First-principles data

When a V<sub>O</sub>-N<sub>O</sub> pair in α-Al<sub>2</sub>O<sub>3</sub> (ground-state configuration in each charge state) is calculated with HSE06 (remark: the supercell may bias an open shell's anisotropy; not checked against measurements), the dE_f/dε for biaxial strain in the (001) plane, tension positive, q = 0 is -61 meV/%, the strain derivative of the defect formation energy for uniaxial stress along [100] (tensile strain positive), charge state 0, minimum over defect orientations is -40 meV/% and the strain derivative of the defect formation energy for uniaxial stress along [100] (tensile strain positive), charge state 0, maximum over defect orientations is 5 meV/%.
When a Se<sub>O</sub> center in baddeleyite (ZrO<sub>2</sub>) (ground-state configuration in each charge state) is calculated with r²SCAN (remark: the supercell may bias an open shell's anisotropy; not checked against measurements), the rate of change of the formation energy with equibiaxial tensile strain in (001), charge -1, Fermi level at the top of the valence band is -366 meV/% and the strain sensitivity of the charged-state formation energy at the VBM, q = -1, uniaxial tensile stress along [100], signed per unit tensile strain is -62 meV/%.
When a Pt<sub>Si</sub> center in low quartz (SiO<sub>2</sub>) (ground-state configuration in each charge state) is calculated with HSEsol (remark: the spin is unsure; the supercell may bias an open shell's anisotropy; not checked against measurements), the rate of change of the formation energy with equibiaxial tensile strain in (001), charge +1, Fermi level at the top of the valence band is 71 meV/%, the strain sensitivity of the defect formation energy under [100] uniaxial tensile stress, signed minimum over orientations (q = +1, Fermi level at VBM) is -9 meV/% and the max ∂E<sub>form</sub>/∂ε for [100] uniaxial stress, tension positive, maximum taken over orientations, charge state q = +1, ε<sub>F</sub> = VBM is 54 meV/%.
We ran r²SCAN on a Co<sub>La</sub> center in hexagonal La<sub>2</sub>O<sub>3</sub> (space group P-3m1) (ground-state configuration in each charge state) (remark: the supercell may bias an open shell's anisotropy; not checked against measurements) and found that its rate of change of the formation energy with equibiaxial tensile strain in (001), charge -2, Fermi level at the top of the valence band is -133 meV/%, its strain sensitivity of the defect formation energy under [100] uniaxial tensile stress, signed minimum over orientations (q = -2, Fermi level at VBM) is -30 meV/% and its max ∂E<sub>form</sub>/∂ε for [100] uniaxial stress, tension positive, maximum taken over orientations, charge state q = -2, ε<sub>F</sub> = VBM is -20 meV/%.
When a Ta<sub>Hf</sub> center in ferroelectric orthorhombic HfO<sub>2</sub> (ground-state configuration in each charge state) is calculated with r²SCAN (remark: the supercell may bias an open shell's anisotropy; not checked against measurements), the dE_f/dε for biaxial strain in the (001) plane, tension positive, q = 0 is 36 meV/% and the strain coefficient of the formation energy for uniaxial stress along [100], tension positive, charge state q = 0 is 8 meV/%.
When a V<sub>Ga</sub>-Sn<sub>In</sub> pair in InGaZnO<sub>4</sub> (space group P2/m) (cations ordered, energetically most favourable configuration at each charge) is calculated with DD-r2SCAN (remark: the supercell may bias an open shell's anisotropy; not checked against measurements), the rate of change of the formation energy with equibiaxial tensile strain in (001), charge -1, Fermi level at the top of the valence band is -89 meV/% and the strain sensitivity of the charged-state formation energy at the VBM, q = -1, uniaxial tensile stress along [100], signed per unit tensile strain is -11 meV/%.
When N on O's site next to a vacancy of O in rutile GeO2 (space group P42/mnm) (in its lowest form at each charge) is calculated with DD-r2SCAN (remark: the supercell may bias an open shell's anisotropy; not checked against measurements), the rate of change of the formation energy with equibiaxial tensile strain in (001), charge +2, Fermi level at the top of the valence band is -60 meV/% and the strain sensitivity of the charged-state formation energy at the VBM, q = +2, uniaxial tensile stress along [100], signed per unit tensile strain is -16 meV/%.
We ran DD-r2SCAN on a Co<sub>Si</sub> center in Si<sub>2</sub>N<sub>2</sub>O (space group Cmc2<sub>1</sub>) (ground-state configuration in each charge state) (remark: the supercell may bias an open shell's anisotropy; not checked against measurements) and found that its rate of change of the formation energy with equibiaxial tensile strain in (001), charge -1, Fermi level at the top of the valence band is -171 meV/% and its strain sensitivity of the charged-state formation energy at the VBM, q = -1, uniaxial tensile stress along [100], signed per unit tensile strain is -101 meV/%.
When a Li<sub>Ga</sub>-F<sub>O</sub> pair in beta-Ga<sub>2</sub>O<sub>3</sub> (ground-state configuration in each charge state) is calculated with r²SCAN (remark: the supercell may bias an open shell's anisotropy; not checked against measurements), the dE_f/dε for biaxial strain in the (001) plane, tension positive, q = 0 is -52 meV/% and the strain coefficient of the formation energy for uniaxial stress along [100], tension positive, charge state q = 0 is -32 meV/%.
We ran DD-r2SCAN on a V<sub>O</sub>-B<sub>Mg</sub> pair in rock-salt MgO (ground-state configuration in each charge state) (remark: the supercell may bias an open shell's anisotropy; not checked against measurements) and found that its minimum dE_f/dε over defect orientations for biaxial tensile strain in the (001) plane, q = +2, E<sub>F</sub> at the VBM is -116 meV/%, its largest (most positive) strain derivative of the formation energy among defect orientations, (001) biaxial tension, charge state +2, Fermi level at the valence band maximum is -66 meV/%, its strain sensitivity of the defect formation energy under [110] uniaxial tensile stress, signed minimum over orientations (q = +2, Fermi level at VBM) is -77 meV/% and its max ∂E<sub>form</sub>/∂ε for [110] uniaxial stress, tension positive, maximum taken over orientations, charge state q = +2, ε<sub>F</sub> = VBM is -9 meV/%.
When Al on Zr's site next to N on O's site in HfZrO4 (space group Pc) (an ordered alloy, in its lowest form at each charge) is calculated with DD-r2SCAN (remark: the supercell may bias an open shell's anisotropy; not checked against measurements), the rate of change of the formation energy with equibiaxial tensile strain in (001), charge +1, Fermi level at the top of the valence band is 4 meV/% and the strain sensitivity of the charged-state formation energy at the VBM, q = +1, uniaxial tensile stress along [100], signed per unit tensile strain is 5 meV/%.
When a V<sub>O</sub>-V<sub>O</sub> pair in cubic In<sub>2</sub>O<sub>3</sub> (ground-state configuration in each charge state) is calculated with HSE06 (remark: the pair may not be bound; not checked against measurements), the minimum dE_f/dε over defect orientations for biaxial tensile strain in the (001) plane, q = +4, E<sub>F</sub> at the VBM is -122 meV/%, the largest (most positive) strain derivative of the formation energy among defect orientations, (001) biaxial tension, charge state +4, Fermi level at the valence band maximum is -108 meV/%, the strain sensitivity of the defect formation energy under [110] uniaxial tensile stress, signed minimum over orientations (q = +4, Fermi level at VBM) is -85 meV/% and the max ∂E<sub>form</sub>/∂ε for [110] uniaxial stress, tension positive, maximum taken over orientations, charge state q = +4, ε<sub>F</sub> = VBM is 3 meV/%.
When a V<sub>O</sub>-Si<sub>Y</sub> pair in cubic Y<sub>2</sub>O<sub>3</sub> (ground-state configuration in each charge state) is calculated with HSE06 (remark: the supercell may bias an open shell's anisotropy; not checked against measurements), the minimum dE_f/dε over defect orientations for biaxial tensile strain in the (001) plane, q = +2, E<sub>F</sub> at the VBM is 93 meV/%, the largest (most positive) strain derivative of the formation energy among defect orientations, (001) biaxial tension, charge state +2, Fermi level at the valence band maximum is 137 meV/%, the strain sensitivity of the defect formation energy under [110] uniaxial tensile stress, signed minimum over orientations (q = +2, Fermi level at VBM) is 16 meV/% and the max ∂E<sub>form</sub>/∂ε for [110] uniaxial stress, tension positive, maximum taken over orientations, charge state q = +2, ε<sub>F</sub> = VBM is 79 meV/%.
When Al on Ti's site next to a vacancy of O in anatase TiO2 (space group I41/amd) (in its lowest form at each charge) is calculated with r²SCAN (remark: the supercell may bias an open shell's anisotropy; not checked against measurements), the rate of change of the formation energy with equibiaxial tensile strain in (001), charge +2, Fermi level at the top of the valence band is 20 meV/%, the strain sensitivity of the defect formation energy under [100] uniaxial tensile stress, signed minimum over orientations (q = +2, Fermi level at VBM) is -49 meV/% and the max ∂E<sub>form</sub>/∂ε for [100] uniaxial stress, tension positive, maximum taken over orientations, charge state q = +2, ε<sub>F</sub> = VBM is 65 meV/%.
When a Nb<sub>Si</sub> center in beta-Si<sub>3</sub>N<sub>4</sub> (ground-state configuration in each charge state) is calculated with r²SCAN (remark: the supercell may bias an open shell's anisotropy; not checked against measurements), the dE_f/dε for biaxial strain in the (001) plane, tension positive, q = 0 is -197 meV/%, the strain derivative of the defect formation energy for uniaxial stress along [100] (tensile strain positive), charge state 0, minimum over defect orientations is -109 meV/% and the strain derivative of the defect formation energy for uniaxial stress along [100] (tensile strain positive), charge state 0, maximum over defect orientations is -10 meV/%.
When a V<sub>O</sub>-V<sub>O</sub> pair in rhombohedral LaAlO<sub>3</sub> (ground-state configuration in each charge state) is calculated with DD-r2SCAN (remark: rough, as the host's stress is far from linear; the supercell may bias an open shell's anisotropy; not checked against measurements), the rate of change of the formation energy with equibiaxial tensile strain in (001), charge +1, Fermi level at the top of the valence band is 22 meV/%, the strain sensitivity of the defect formation energy under [100] uniaxial tensile stress, signed minimum over orientations (q = +1, Fermi level at VBM) is 3 meV/% and the max ∂E<sub>form</sub>/∂ε for [100] uniaxial stress, tension positive, maximum taken over orientations, charge state q = +1, ε<sub>F</sub> = VBM is 7 meV/%.